Within DFT-HSE06, cotunnite hafnium oxide (space group Pnma, no. 62) is found to have a calculated largest E$_{g}$ near the Fermi energy of 4.912 eV and a calculated energy gap between occupied and unoccupied states of 4.912 eV. Experiment gives HfO2 (phase not stated) a band gap of 5.8 eV (approximate).

Within DFT-PBEsol, the (1 1 0) surface plane of MgZrPdZn (space group F-43m, no. 216) (t$_{film}$ = 13.7 Å) is found to have a vacuum work function of 3.93 eV.